{"formula": "rhombohedral Nb3ReS8", "sg": "No. 160", "xc": "r²SCAN+D3(BJ)", "lowest zone-centre optic mode frequency (negative when imaginary) [cm-1]": 133.4}
{"formula": "trigonal ordered Cd0.625Hg0.375S", "sg": "No. 156", "case": "-3% equibiaxial strain in (0001), other strain components zero", "xc": "DFT-HSE06", "lowest zone-centre optic mode frequency (negative when imaginary) [cm-1]": 15.35}
{"formula": "tetragonal InAl2P3", "sg": "No. 119", "xc": "DFT-PBEsol", "lowest zone-centre optic mode frequency (negative when imaginary) [cm-1]": 84.21, "direction-averaged lattice contribution to the thermal conductivity at 300 K [W/m-K]": 29.28, "κph(300 K) perpendicular to the c axis [W/m-K]": 34.20, "direction-averaged lattice contribution to the thermal conductivity at 300 K with every element isotopically pure [W/m-K]": 29.34}
{"formula": "trigonal Mg3HgS2Te2", "sg": "No. 156", "xc": "PET-OMat-S (machine-learned potential)", "lowest zone-centre optic mode frequency (negative when imaginary) [cm-1]": 23.49}
{"formula": "Rh2O3(II)-type In2O3", "case": "+3% equibiaxial strain in (010), other strain components zero", "xc": "PBE0-1/3", "lowest zone-centre optic mode frequency (negative when imaginary) [cm-1]": 96.10}
{"formula": "monoclinic Hf2ZrS6", "sg": "No. 8", "xc": "DFT-PBEsol", "lowest zone-centre optic mode frequency (negative when imaginary) [cm-1]": 57.08}
{"formula": "TiAg2Al", "sg": "Fm-3m", "xc": "DFT-PBEsol", "lowest zone-centre optic mode frequency (negative when imaginary) [cm-1]": 114.1}
{"formula": "orthorhombic Cs2V2Br5Cl", "sg": "No. 38", "xc": "DFT-HSE06", "remark": "not the ground state", "lowest zone-centre optic mode frequency (negative when imaginary) [cm-1]": 24.60}